DFT results

Ca2MnSbO6 [P21/m] by r2SCAN+U -> maximum local moment m_max 3.40 μB, magnetisation μ_0M 0.00 T, energy by which FM order is favored over the best competing order -2 meV per magnetic atom
Ni8Nb [I4/mmm] by r²SCAN -> net magnetic moment μ 0.27 μB per atom
AlCa2AsO6 [R-3] by r²SCAN -> calculated density 4.59 g/cm^3, cohesion energy 5.48 eV atom⁻¹
Al(CO3)(OH)·H2O [Cc] by HSE06 -> formation enthalpy -1.66 eV atom⁻¹